Formula; Space group; Case; Method; Remark; Result
second intermediate in the aqueous cleavage of the Si-O bond of Si-OH at a corner of the cage Si4O6, whose other corners bear H (a cluster model of SiO2) by water (helped by H3PO4); -; "3 further explicit waters, etchant at 1 mol/L, associative path; at this point: adduct"; B3LYP-D4/C-PCM; a structure keeps a stray imaginary mode; Si–O(leaving group) distance 1.662 Å
monoclinic hafnia; #14; Lu_{Hf}-Lu_{Hf} pair, spin state with total moment 0 μB for defect charge 0 and 1 μB for defect charge -1, metastable form of the defect at charge -1; DD-r2SCAN; "one charge is never the lowest (negative U); such values missed their lab check"; relaxation energy in charge state -1, from the equilibrium geometry of charge state 0 4.53 eV
unpassivated germanium (100) in the p(2×2) tilted-dimer structure; -; "surface Ge atom (bonded to 3 Ge, and to F of the adsorbate; 0.6 Å below the adsorbate-free surface's top heavy atom) beside reacted SF4 (split into F2S (on Ge) and 2 × F (on Ge)), 0.78 nm⁻² coverage"; r2SCAN+rVV10; other products may be lower; "minimum Ge–Ge bond length 2.46 Å; longest Ge–Ge bond 2.56 Å; germanium–fluorine bond distance to the adsorbate 1.76 Å"
amorphous In-Ga-Zn oxide (In:Ga:Zn = 1:3:2); -; "O atom (bonded to 2 In and 1 Ga; 3.15 Å from the defect) at interstitial H (charge -1; as a hydroxyl; nearest metals Ga at 2.4 Å, Zn at 2.4 Å, In at 2.7 Å, Ga at 3.0 Å and Ga at 3.0 Å)"; r²SCAN; "such values missed their lab check; a learned potential made the glass; metals trap two of the electrons, and in HSE06 such forms are almost never as stable as charge +1"; "electric quadrupole coupling constant C_Q of the O-17 nucleus 4.97 MHz; electric field gradient asymmetry parameter 0.35"
amorphous phase of In-Ga-Zn-O with 1:3:6 cation stoichiometry; -; "O atom (bonded to 4 Zn; 3.94 Å from the defect) at an O vacancy (charge +2; the missing O was bonded to 1 Ga and 3 Zn; nearest metals Zn at 2.2 Å, Ga at 2.3 Å, Zn at 2.5 Å, Zn at 2.6 Å and Ga at 3.1 Å)"; r²SCAN; "such values missed their lab check; a learned potential made the glass; includes a lasting rearrangement of the glass; the sign means little, as η is near 1"; "electric quadrupole coupling constant C_Q of the O-17 nucleus 1.67 MHz; electric field gradient asymmetry parameter 0.95"
reaction Ir(cod)(Cp)* → Ir(Cp)* + cod* on Ir(211) precovered with 1.6 (Cp) per nm²; -; 1.82 nm² cell, cod: 1,5-cyclooctadiene; harmonic transition-state theory on RPBE//rev-vdW-DF2; "an adsorbate's ring lies on the surface, and has nearly left its metal; the barrier may be far too high, as the path may not begin at the reactant's lowest pose; the path may rise further; only an estimate, as no saddle converged; may be too fast, as any rise to the separated fragments isn't counted; the reactant is unbound in this method, so this means little"; "log10 kf(200 °C) in s⁻¹ -5.0; log10 kf(300 °C) in s⁻¹ -1.5; log10 kf(400 °C) in s⁻¹ 0.9"
zinc-blende GaAs; F-43m; interstitial Fe, net spin 4 μB at charge +2 and 3 μB at charge +1, in a metastable form at charge +2; HISS; this method missed its lab check; "(+2/+1) double donor level above the valence band 0.09 eV; (+2/+1) double donor level below the conduction band 1.63 eV"
initially bare wurtzite ZnO(10-10), after adsorbing 3.0 HCl per nm²; -; 1.34 nm² cell; r2SCAN+rVV10; -; "Ev of the slab's upper half relative to E_vac -6.78 eV; E_LUMO − E_vac for the upper half of the slab -5.03 eV"
hydroxylated MgO(111) surface (13.1 bridging OH per nm²) after adsorption of 1.1 HCl per nm²; -; surface unit cell of 0.92 nm²; RPBE//r2SCAN+rVV10; -; vacuum potential energy step change from the unmodified surface, relative to the deep-slab potential 2.30 eV
dissociation of Ru(cyclo[CCHCHCHCH])* into Ru* and cyclo[CCHCHCHCH]* on the Al/Ru-terminated RuAl(110) surface; -; -; optB88-vdW//rev-vdW-DF2; "this method puts whole depositions too far uphill; an adsorbate's ring lies on the surface, and has nearly left its metal"; ΔE_rxn (species adsorbed separately) 0.97 eV
amorphous phase of In-Ga-Zn-O with 2:1:2 cation stoichiometry; -; "Zn atom (bonded to 4 O and 1 H; to 4 O without the defect; 1.83 Å from the defect) at interstitial H (charge -1; as H on metal; nearest metals Zn at 1.7 Å, Zn at 1.8 Å, In at 3.0 Å, Ga at 3.0 Å and In at 3.2 Å)"; r²SCAN; "such values missed their lab check; a learned potential made the glass; usually not the lowest form at this charge"; "C_Q(⁶⁷Zn) -19.1 MHz; electric field gradient asymmetry parameter 0.83"
theta-aluminum oxide; #12; Hf_{Al}-Hᵢ pair, defect charge +1, S = 1/2, Al position (6 × O, d_avg = 1.93 Å), ~Cs point symmetry; PBEsol on HSE06 geometries; this charge is never the stable one; "total spin population on the Al atoms 0.12 electrons; total spin population on the H atoms 0.32 electrons; total spin population on the Hf atoms 0.18 electrons; total spin population on the O atoms 0.38 electrons"